Simulation summary

compound  case  functional  remark  upper limit of log10 of the uptake rate on Ru(0001) over that on Ta2O5 (150 °C)  upper limit of log10 of the uptake rate on Ru(0001) over that on Ta2O5 (250 °C)  upper limit of log10 of the uptake rate on Ru(0001) over that on Ta2O5 (350 °C)
bare Ru(0001) surface relative to amorphous Ta2O5 with 4.7 OH nm⁻²  initial uptake of (1-ethyl-1,4-cyclohexadiene)(ethylbenzene)ruthenium with no inhibitor, precursor pressure of 10 Pa  transition-state theory on rev-vdW-DF2//r2SCAN+rVV10 (no better than guessing on published processes)  this method missed its lab check on sticking probabilities; first steps on ideal surfaces, not a film's selectivity; one patch of a glass that a learned potential made; the limits are for a further step that takes 1 s or no time; the slab has a lower form; this approach missed its lab check on selectivity; uptake on Ru(0001) may be too high; uptake on Ta2O5 is rough  11.6  10.4  9.5